Simulation summary

NiAg8 (I4/mmm), point defect O_{i} (q = 0), 27-atom cell, from the pure elements / DFT (LDA) (remark: doubtful: it includes the strain energy of another functional's geometry) / formation energy: -0.66 eV
Ca5Pd2Ge (Fmmm), point defect V_{Pd} (q = 0) (site 2 of 2), 32-atom cell, from the pure elements / hybrid DFT (HSE06) (remark: doubtful: it includes the strain energy of another functional's geometry) / formation energy: 1.96 eV
Zn2GeSiN4 (Pm), neutral Ge-on-Zn antisite (4-fold site), 32-atom cell, from the pure elements / r2SCAN+rVV10+SOC / formation energy: 2.86 eV
InGaAs2 (Pmm2), point defect In_{As} (q = 0) (next to 4 Ga), 24-atom cell, from the pure elements / hybrid DFT (HSE06) (remark: doubtful: it includes the strain energy of another functional's geometry) / formation energy: 2.62 eV
Ba3CaGa3 (P63/mmc), point defect Ga_{i} (q = 0), 42-atom cell, from the pure elements / r2SCAN+SOC (remark: doubtful: it includes the strain energy of another functional's geometry) / formation energy: 0.40 eV
MgNbZn2 (P4/mmm), point defect V_{Zn} (q = 0), 32-atom cell, from the pure elements / DFT (r2SCAN) / formation energy: 1.47 eV
Y4Rh3Pt (P4/mmm), point defect V_{Rh} (q = 0) (site 2 of 3), 32-atom cell, from the pure elements / DFT (PBEsol) / formation energy: 1.28 eV
YScAlN3 (P3m1), neutral N vacancy (site 2 of 6), 48-atom cell, from the pure elements / hybrid DFT (HSE06) (remark: doubtful: it includes the strain energy of another functional's geometry) / formation energy: 2.84 eV
SrHfZr2N4 (R3m), point defect V_{Hf} (q = 0), 32-atom cell, from the pure elements / PET-OMAD-S (machine-learned potential) / formation energy: 5.65 eV
Sc4Rh2CuZn (R-3m), point defect V_{Zn} (q = 0), 32-atom cell, from the pure elements / DFT (PBEsol) / formation energy: 0.96 eV
Ba2CuGeSi2 (Fmmm), neutral Cu vacancy, 24-atom cell, from the pure elements / BEEF-vdW (remark: doubtful: it includes the strain energy of another functional's geometry) / formation energy: 1.00 eV
Ca3InNSb2 (Immm), neutral In vacancy, 35-atom cell, from the pure elements / DFT (PBEsol) / formation energy: 2.02 eV
MgTi2Pd4Zn (R-3m), point defect V_{Mg} (q = 0), 32-atom cell, from the pure elements / DFT (LDA) (remark: doubtful: it includes the strain energy of another functional's geometry) / formation energy: 2.76 eV
Sr8In2P (P-1), point defect In_{i} (q = 0), 33-atom cell, from the pure elements / MACE-MPA-0 (machine-learned potential) / formation energy: -0.67 eV
CsGaSe2 (C2/c), point defect V_{Ga} (q = 0), 32-atom cell, from the pure elements / r2SCAN+D3(BJ)-ATM (remark: doubtful: it includes the strain energy of another functional's geometry) / formation energy: 3.93 eV
Hf3Cu2Zn3 (P-62m), neutral Xe interstitial, 24-atom cell, from the pure elements / DFT (PBEsol) / formation energy: 5.26 eV
TaNb2MoS8 (Pmm2), point defect Mo_{Nb} (q = 0) (site 2 of 2), 24-atom cell, from the pure elements / optB88-vdW (remark: doubtful: it includes the strain energy of another functional's geometry) / formation energy: 0.52 eV
SrNiCuSi (P-6m2), point defect O_{i} (q = 0), 32-atom cell, from the pure elements / MS-PBEl (remark: doubtful: it includes the strain energy of another functional's geometry) / formation energy: -3.56 eV
Ga4Al2As3Sb3 (P3m1), neutral As vacancy (site 3 of 3), 36-atom cell, from the pure elements / DFT (PBEsol) / formation energy: 3.57 eV
Ba3MgFe2O9 (P-3m1), point defect V_{Ba} (q = 0) (site 2 of 2), 30-atom cell, from the pure elements / r2SCAN+rVV10 / formation energy: 9.90 eV
Ti3Rh4Au (R-3m), point defect V_{Rh} (q = 0) (14-fold site), 32-atom cell, from the pure elements / hybrid DFT (HSE06) (remark: doubtful: it includes the strain energy of another functional's geometry) / formation energy: 2.53 eV
LaZnSi (P63/mmc), point defect V_{La} (q = 0), 24-atom cell, from the pure elements / r2SCAN+SOC / formation energy: 4.15 eV
MgSn4ZnO6, neutral Sn vacancy (site 1 of 4) in a sheet, 36-atom cell, from the pure elements / vdW-DF2 (remark: doubtful: it includes the strain energy of another functional's geometry) / formation energy: 3.77 eV
B6P5As (Cm), point defect As_{i} (q = 0), 24-atom cell, from the pure elements / r2SCAN+rVV10 (remark: doubtful: it includes the strain energy of another functional's geometry) / formation energy: 9.03 eV
Ni5GaSe8 (I-4m2), point defect Ni_{i} (q = 0), 28-atom cell, from the pure elements / DFT (r2SCAN) / formation energy: 0.59 eV
W3VS7Se (Pm), point defect v_{S} (q = 0) (site 3 of 7), 24-atom cell, from the pure elements / rVV10 / formation energy: 3.14 eV
GeSi7C7Sn (Cm), point defect Ge_{Si} (q = 0) (site 5 of 7), 48-atom cell, from the pure elements / DFT (r2SCAN) / formation energy: 1.11 eV
Pd4CuGaAs (P4/mmm), point defect V_{Ga} (q = 0), 28-atom cell, from the pure elements / DFT (r2SCAN) / formation energy: 1.95 eV
MgCd2Zn5O8 (Pm), point defect V_{Zn} (q = 0) (site 2 of 5), 32-atom cell, from the pure elements / hybrid DFT (HSE06) (remark: doubtful: it includes the strain energy of another functional's geometry) / formation energy: 6.70 eV
ZrV3Mo2N6 (P3m1), neutral C interstitial, 48-atom cell, from the pure elements / DFT (r2SCAN) / formation energy: 4.68 eV
Co2Al3 (I4/mmm), neutral Al vacancy (next to 9 Al and 5 Co), 25-atom cell, Al-rich / DFT (r2SCAN) / formation energy: 2.24 eV
MgFeCr4O8 (Imm2), point defect Fe_{Cr} (q = 0) (site 2 of 2), 28-atom cell, from the pure elements / DFT (PBEsol) / formation energy: 1.76 eV